Calculated properties

Compound, Symmetry, Theory, Average partial charge on lanthanum by Bader partitioning [e], Average partial charge on nickel by Bader partitioning [e], Average partial charge on tin by Bader partitioning [e]
LaNi2Sn, Pnma, r²SCAN, 1.40, -0.61, -0.18